According to DFT-HSE06, the Mg-Be pair (MgB–BeB) in c-boron nitride (charge -1, spin 1/2, about Cs symmetry, nucleus: N with 3 B at 1.53 to 1.54 Å and 1 Be at 1.67 Å, 2.42 Å from the atom with the most spin) has a net p spin on the atom (in its PAW sphere) of 0.095 electrons.
According to r2SCAN+rVV10, a surface Cu atom (bonded to 9 Cu, and to As of the adsorbate; 0.1 Å above the adsorbate-free surface's top heavy atom) beside intact adsorbed AsH2(tBu) on bare Cu(111) surface (surface coverage 1.14 nm⁻²) has a shortest bond length Cu-Cu of 2.54 Å, a longest bond length Cu-Cu of 2.56 Å and a bond length Cu-As (to the adsorbate) of 2.35 Å.
According to r2SCAN+rVV10, aniline adsorbed on β-Si3N4(0001) with 6.0 Cl and 6.0 NH per nm² (molecular adsorption, coverage 0.67 nm⁻²) has a shortest nonbonded distance from adsorbate H to surface Cl of 2.90 Å.
At the r2SCAN with semicore states level, an O atom (bonded to 3 In at 2.02 to 2.11 Å) in amorphous InGaZnO_x (In/Ga/Zn molar ratio 10/1/1) (pristine, quenched model 5) (remark: such values missed their lab check; a learned potential made the glass) shows a quadrupole coupling C_Q of ¹⁷O of 5.04 MHz.
At the r2SCAN+rVV10 with HSE06 band edges level, an Au-on-Mo substitution (AuMo) in orthorhombic molybdenum(VI) oxide shows a zero phonon line (electron capture at charge +1) of 2.20 eV, a relaxation energy (electron capture at charge +1) of 0.76 eV, a mean phonon energy (electron capture at charge +1) of 67 meV, a lower bound on the Huang Rhys factor (electron capture at charge +1) of 11.5, a classical barrier to nonradiative capture (electron capture at charge +1) of 0.68 eV and an emission width at 300 K (electron capture at charge +1) of 0.57 eV.
According to r2SCAN+rVV10, the band of the Hf-O stretch of OH bonded to Hf and Zn (one mode per cell) at the reacting site after the step O-H* + ZnEt2 → O-ZnEt* + C2H6 on hydroxylated monoclinic HfO2(-111), with 2.3 terminal OH and 2.3 bridging OH per nm² (1.3 nm² cell) (remark: such values missed their lab check in r2SCAN+rVV10; the product may have lower forms) has a harmonic wavenumber of 473 cm-1.
According to DFT-HSE06, a Ga dangling bond (backed by two As and one O) with Si in place of the Ga near the interface of Al2O3 on Ga-terminated GaAs(001) (0.7 Å into the GaAs from interface 1, the upper cation-terminated (001) face of GaAs against Al2O3) (remark: one site in one model; one charge is only metastable; this method missed its lab check) has a transition level above valence band of GaAs (0/-1) of 2.43 eV.
According to TASK, an O vacancy near the interface of ZrO₂/SiO₂ on the Si(001) substrate (within amorphous SiO₂, 0.8 Å from interface 3 (second SiO₂/ZrO₂ boundary), site bound to 1 Si + 2 Zr) (remark: one site in one model; a metastable level in HSE06; not converged with the cell's size; the same calculation in HSE06 missed its lab check) has a transition level above valence band of Si (+2/+1) of 0.23 eV.
At the rev-vdW-DF2 level, the band of the C-C stretch of CH bonded to two C and Ir (mixed with the bend of CH bonded to two C and Ir; the lower in wavenumber of 2 such; one mode per cell) at the reacting site after the step RuCp2 → Ru(C5H5)* + C5H5* on Ir(111), with a quarter layer of O in fcc hollows (2×2) (1.0 nm² cell) (remark: the product may have lower forms) shows a mean length of the stretching bonds of 1.479 Å.
According to r2SCAN+rVV10, Hf₀.₅Zr₀.₅O₂, tetragonal, S.G. P42/nmc, cation sites 6.25% Al and 6.25% Ta (lattice-matched to the polar phase's (001) plane under 0% biaxial strain, own minimum-energy orientation, cation disorder from a single Hf₁₄Zr₁₄Al₂Ta₂O₆₄ SQS) (remark: not checked against measurements; the tetragonal cell is distorted, and is tetragonal only on average) has a calculated band gap (counting any defect levels) of 4.3 eV.
At the r2SCAN with semicore states level, an O atom (bonded to 1 Ga and 3 Zn at 1.84 to 2.12 Å) in amorphous InGaZnO_x (In/Ga/Zn molar ratio 1/3/6) (pristine, quenched model 7) (remark: such values missed their lab check; a learned potential made the glass) shows a quadrupole coupling C_Q of ¹⁷O of -2.24 MHz.
At the RPBE//rev-vdW-DF2 level, the reaction 7/3 Ru(s) + Ru(hfac)2(CO)2(g) → 9 C(s) + 10/3 RuF3(g) + 3 CO2(g) + 2 HF(g) (hfac: hexafluoroacetylacetonate) (remark: this method missed its lab check, putting depositions too far uphill) shows an electronic reaction energy of 3.42 eV, a reaction free energy with each gas at 1 bar (200 °C) of -3.29 eV, a reaction free energy with each gas at 1 bar (300 °C) of -4.58 eV and a reaction free energy with each gas at 1 bar (400 °C) of -5.86 eV.
According to DFT-r2SCAN, magnesium-doped HfO₂ in the polar Pca2_1 phase, Mg on 3.12% of cation sites with compensating V_O on 1.56% of O sites (film orientation (001), biaxial strain +2%, one Hf₃₁MgO₆₃ SQS, switching path: uniform, via Pbcm, oxygen through the cation planes) (remark: not checked against measurements) has a switching barrier of 182.3 meV per formula unit, an energy of the reversed state relative to the start, with the dopants left in place of 0.0 meV per formula unit and a spontaneous polarization (half the charge switched along c) of 71.8 μC/cm².
At the DLPNO-CCSD(T)/CBS//B3LYP-D4 plus ωB97M-V/SMD solvation level, the aqueous reaction in which H₂O₂ combined with HF oxidizes the silicon–silicon bond of SiHF₂-SiH₃ (a molecular model of silicon) (3 additional explicit water molecules, 1 M preassociated etchant, stepwise oxidation) (remark: this method missed its lab check) shows a Gibbs energy of the reactant complex relative to the separated reactants (25 °C) of 25.1 kJ/mol, a Gibbs energy of the intermediate relative to the separated reactants (adduct, 25 °C) of 47.1 kJ/mol, a Gibbs energy of the second transition state relative to the separated reactants (2 Si-O bonds form, Si-Si breaks and O-O breaks, 25 °C) of 62.7 kJ/mol and a Gibbs energy of the product complex relative to the separated reactants (25 °C) of -554.5 kJ/mol.
According to r2SCAN+rVV10, a loss peak (mostly the O-H stretch of hydrogen-bonded OH bonded to Ga and In; the higher in wavenumber of 2 such) in the infrared difference spectrum (after less before, reacting groups only, field normal to the surface, 20 cm-1 line width) of the step O-SiH2(NEt2)* + H2O → O-SiH2(OH)* + HNEt2 (earlier: SiH2(NEt2)2 binds at O-H and loses NEt2 as HNEt2) on amorphous InGaZnO₄ slab bearing 6.9 OH per square nanometer of surface (1.2 nm² supercell) (remark: not checked against measurements; one small patch, and a learned potential made the glass; the product may have lower forms) has an infrared intensity lost (per cell, as that of one line of the same height) of 11 km/mol.
According to r2SCAN+rVV10, the band of the rock of CH3 bonded to O (6 modes per cell) at the reacting site before the step O-Hf(OMe)3* + H2S → O-Hf(OMe)2(SH)* + MeOH (earlier: Hf(OMe)4 monomer binds at O-H and loses OMe as MeOH) on α-cristobalite SiO2(101) with 4.9 single silanols per nm² (1.6 nm² cell) (remark: such values missed their lab check in r2SCAN+rVV10) has a harmonic wavenumber (intensity-weighted mean) of 1180 cm-1 and a harmonic wavenumber with D in place of H of 913 cm-1.
According to optB88-vdW on rev-vdW-DF2 geometries, an ordered monolayer of the phosphonic acid C11H26NO3P (R-PO(OH)2 → RPO3H* + H*, R = 11-aminoundecyl, H* on a surface anion) on pristine anatase TiO₂(101) (remark: not checked against measurements; a small difference, which magnifies errors) has a reaction energy per added molecule (on going from 2.58 to 3.45 per nm², negative if favourable) of -3.3 eV.
According to HISS, Cl on O's site in amorphous In-Ga-Zn oxide (In:Ga:Zn = 2:1:1) (at an O site originally bonded to Ga at 1.83 Å, Ga at 1.84 Å, Zn at 2.03 Å) (remark: a learned potential made the glass; not checked against measurements; one site in one model) has a Fermi level, counted upwards from the conduction band minimum, at which the ion takes two electrons and parts into a neutral O vacancy and a distant ion (charge +1) of -0.02 eV.
According to ωB97X-D3(BJ), the exchange reaction WO₂Cl₂(g) + AlH(CH₃)₂(g) → WH(O)₂Cl(g) + Al(CH₃)₂Cl(g) has a reaction entropy at 298 K and 1 bar of 9.1 J/(mol K) and a zero-point contribution to the reaction enthalpy of 3.5 kJ/mol.
At the optB86b-vdW on r2SCAN geometries level, dissolved Sb in Ta2C in P-3m1 (rich limits set by the pure elements or spontaneous vacancies, ignoring other compounds) (remark: the same calculation in r2SCAN missed its lab check) shows an equilibrium activation energy of diffusion by Ta vacancies, from its most stable site (Ta-rich) of 8.43 eV and an equilibrium activation energy of diffusion by Ta vacancies, from its most stable site (C-rich) of 7.43 eV.
According to binary-encounter-Bethe (BEB) theory on G0W0 levels//ωB97X-D3(BJ), gaseous CaBr (name: calcium monobromide) (remark: not checked against measurements) has a total electron-impact ionization cross section at 50 eV of 9.76 Å², a total electron-impact ionization cross section at 70 eV of 9.15 Å², a total electron-impact ionization cross section at 100 eV of 8.06 Å², a total electron-impact ionization cross section at 200 eV of 5.60 Å², a total electron-impact ionization cross section at 500 eV of 2.97 Å² and a total electron-impact ionization cross section at 1000 eV of 1.73 Å².
At the DFT-r2SCAN level, an O atom (bonded to 3 In and 1 Zn; 3.31 Å from the defect) at an O vacancy holding one H (charge -1; as H on metal; the missing O was bonded to 1 Ga and 3 Zn; nearest metals Zn at 1.7 Å, Ga at 2.1 Å, Zn at 2.5 Å, Zn at 2.8 Å and In at 2.8 Å) in amorphous InGaZnO_x (In/Ga/Zn molar ratio 2/1/2) (remark: not checked against measurements; a learned potential made the glass; it may ionize in a larger cell; metals trap two of the electrons, and in HSE06 such forms are almost never as stable as charge +1; without the cell's charged background, about 0.2 eV higher per unit of positive charge; with the core hole its sign may differ) shows an initial-state O 1s binding-energy shift (relative to its element's mean in the defect-free film) of 0.28 eV and an initial-state O 1s binding-energy shift (relative to the same atom without the defect) of -0.19 eV.
According to rev-vdW-DF2, NH2NH adsorbed on Mo(321) precovered with 2.7 CH2CHCH2 per nm² (1.11 nm² cell) (remark: this method missed its lab check on clean surfaces) has a formation energy (against NH3(g) and H2(g)) of 0.28 eV and a change in adsorption energy from the clean surface (positive if weaker) of 0.63 eV.
At the DFT-r2SCAN level, a Li-on-Al substitution (LiAl) in cubic GaAl₃P₄ in P-43m (atomically ordered alloy) (remark: this charge state isn't settled) shows a Bader charge of the Li atom (defect charge 0) of 0.86 e.